Q: What does r²SCAN+U give for WMnMg₂O₆ [P2₁/c, no. 14]?
A: The average Bader volume of Mg is 5.0 Å3, the average Bader volume of Mn is 9.8 Å3, the average Bader volume of W is 8.4 Å3 and the average Bader volume of O is 13.2 Å3.

Q: What does r2SCAN meta-GGA give for SnIrEr [P6̄2m, no. 189]?
A: The average Bader volume of Er is 15.1 Å3, the average Bader volume of Ir is 25.8 Å3 and the average Bader volume of Sn is 20.9 Å3.

Q: What does r2SCAN meta-GGA give for Mg2RhAl4Ge2 [I4/mmm]?
A: The average Bader volume of Mg is 6.9 Å3, the average Bader volume of Rh is 37.2 Å3, the average Bader volume of Al is 8.4 Å3 and the average Bader volume of Ge is 37.8 Å3.

Q: What does r2SCAN meta-GGA give for AlGaPdRu [Pmmm, no. 47]?
A: The average Bader volume of Ru is 19.6 Å3, the average Bader volume of Pd is 18.3 Å3, the average Bader volume of Ga is 11.3 Å3 and the average Bader volume of Al is 5.6 Å3.

Q: What does r2SCAN meta-GGA give for NiPdGe2 [P21/m]?
A: The average Bader volume of Ni is 12.2 Å3, the average Bader volume of Pd is 16.7 Å3 and the average Bader volume of Ge is 15.0 Å3.

Task: estimate the r2SCAN meta-GGA result for Al₂Ni₄Y₃ [C2/m, no. 12].
Answer: average Bader volume of Y 16.3 Å3, average Bader volume of Ni 21.9 Å3 and average Bader volume of Al 12.4 Å3

Q: What does r2SCAN meta-GGA give for In₆Pd₃Sr₂ [P6̄2m, no. 189]?
A: The average Bader volume of Sr is 20.4 Å3, the average Bader volume of Pd is 26.9 Å3 and the average Bader volume of In is 25.4 Å3.

Task: estimate the r²SCAN+U result for SmMnSe₂O₆Cl [P1̄, no. 2].
Answer: average Bader volume of Sm 15.1 Å3, average Bader volume of Mn 11.0 Å3, average Bader volume of Se 16.8 Å3, average Bader volume of Cl 29.1 Å3 and average Bader volume of O 14.3 Å3

Task: estimate the r2SCAN meta-GGA result for BeTh₂C₂ [I4/mmm, no. 139].
Answer: average Bader volume of Th 21.7 Å3, average Bader volume of Be 3.9 Å3 and average Bader volume of C 19.1 Å3

Task: estimate the r2SCAN meta-GGA result for Ba2AgGa3Ge4 [P-4m2].
Answer: average Bader volume of Ba 26.0 Å3, average Bader volume of Ag 21.8 Å3, average Bader volume of Ga 19.4 Å3 and average Bader volume of Ge 24.2 Å3

Task: estimate the r2SCAN meta-GGA result for OsAlSrO₆ [P312, no. 149].
Answer: average Bader volume of Sr 17.6 Å3, average Bader volume of Al 3.1 Å3, average Bader volume of Os 9.5 Å3 and average Bader volume of O 14.6 Å3

Task: estimate the r2SCAN meta-GGA result for CaLa3Ni14 [R3m].
Answer: average Bader volume of Ca 12.1 Å3, average Bader volume of La 19.4 Å3 and average Bader volume of Ni 13.6 Å3

Task: estimate the r2SCAN meta-GGA result for GaNi₁₂Ti₃ [P6̄m2, no. 187].
Answer: average Bader volume of Ti 8.8 Å3, average Bader volume of Ni 11.9 Å3 and average Bader volume of Ga 11.0 Å3

Q: What does r2SCAN meta-GGA give for YScO2 [R-3m]?
A: The average Bader volume of Y is 12.9 Å3, the average Bader volume of Sc is 23.1 Å3 and the average Bader volume of O is 15.4 Å3.

Q: What does r2SCAN meta-GGA give for melilite-type CuBa₂Ge₂O₇?
A: The average Bader volume of Ba is 25.3 Å3, the average Bader volume of Cu is 12.3 Å3, the average Bader volume of Ge is 8.3 Å3 and the average Bader volume of O is 16.5 Å3.

Task: estimate the r2SCAN meta-GGA result for V₄Bi₆CaO₂₀ [P1̄, no. 2].
Answer: average Bader volume of Ca 12.2 Å3, average Bader volume of Bi 18.8 Å3, average Bader volume of V 7.5 Å3 and average Bader volume of O 15.0 Å3

Q: What does r²SCAN+rVV10 give for PtK₂As₂Se₆ [P3̄, no. 147]?
A: The average Bader volume of K is 21.5 Å3, the average Bader volume of Pt is 17.6 Å3, the average Bader volume of As is 20.8 Å3 and the average Bader volume of Se is 31.8 Å3.

Q: What does r²SCAN+U give for NaLiMnCl4 [Imma]?
A: The average Bader volume of Na is 8.6 Å3, the average Bader volume of Li is 4.0 Å3, the average Bader volume of Mn is 11.6 Å3 and the average Bader volume of Cl is 33.0 Å3.

Q: What does r2SCAN meta-GGA give for Bi₅Pd₆Ca₃ [Immm, no. 71]?
A: The average Bader volume of Ca is 14.8 Å3, the average Bader volume of Pd is 21.3 Å3 and the average Bader volume of Bi is 29.5 Å3.

Q: What does r2SCAN meta-GGA give for Ag3S2 [Fdd2]?
A: The average Bader volume of Ag is 19.5 Å3 and the average Bader volume of S is 21.3 Å3.

Q: What does r2SCAN meta-GGA give for SrB₂S₄ [R3̄, no. 148]?
A: The average Bader volume of Sr is 20.7 Å3, the average Bader volume of B is 4.3 Å3 and the average Bader volume of S is 31.7 Å3.

Task: estimate the r2SCAN meta-GGA result for NaGdS₂O₈ [P2₁/m, no. 11].
Answer: average Bader volume of Na 8.7 Å3, average Bader volume of Gd 14.3 Å3, average Bader volume of S 3.4 Å3 and average Bader volume of O 15.7 Å3

Q: What does r2SCAN meta-GGA give for half-Heusler TaCoSn [F-43m]?
A: The average Bader volume of Ta is 15.9 Å3, the average Bader volume of Co is 15.5 Å3 and the average Bader volume of Sn is 20.4 Å3.

Q: What does r2SCAN meta-GGA give for YAu4Ga [P2/m]?
A: The average Bader volume of Y is 14.2 Å3, the average Bader volume of Au is 22.4 Å3 and the average Bader volume of Ga is 13.4 Å3.